Simulation summary

1.5% biaxially expanded Pt(111) by DFT (PBEsol) → d-band centre of top-layer Pt relative to the Fermi level -2.26 eV